First-principles data

Within HSE12s, 1T-VSe2 (uniaxially strained by +2% along [0001]) is found to have a calculated band gap of 0.00 eV.